Calculated properties

surface reaction Al(N(CH₃)₂)2(Me-amd)(ads) → Al(N(CH₃)₂)(Me-amd)(ads) + N(CH₃)₂(ads) on Al/Ir-terminated IrAl(110), Me-amd: N,N'-dimethylacetamidinate by harmonic transition-state theory on optB88-vdW//rev-vdW-DF2 (remark: the same calculation in rev-vdW-DF2 missed its lab check on barriers) → log10 of the forward rate constant in s⁻¹ (200 °C) 5.0, log10 of the forward rate constant in s⁻¹ (300 °C) 6.8, log10 of the forward rate constant in s⁻¹ (400 °C) 8.1, log10 of the backward rate constant in s⁻¹ (300 °C, per site at unit coverages) 2.6, log10 of the reaction probability per collision from the gas (300 °C) 0.0